{"formula": "SiFCH3(ads) → SiCH3(ads) + F(ads) on Si-terminated tetragonal WSi2(112)", "xc": "harmonic transition-state theory on rev-vdW-DF2", "remark": "this method missed its lab check on barriers; the surface itself rearranges", "log10(k_1/s⁻¹), forward step, T = 200 °C": 5.5, "log10(k_1/s⁻¹), forward step, T = 300 °C": 6.7, "log10(k_1/s⁻¹), forward step, T = 400 °C": 7.6}